DFT results

compound & symmetry & method & Zr 4d contribution to N(E$_{F}$) in states per eV per Zr atom & Ta 5d contribution to N(E$_{F}$) in states per eV per Ta atom & As 4s contribution to N(E$_{F}$) in states per eV per As atom & As 4p contribution to N(E$_{F}$) in states per eV per As atom \\
\hline
TaZrAs & Pnma, no. 62 & DFT-r2SCAN & 0.65 & 0.51 & 0.013 & 0.081 \\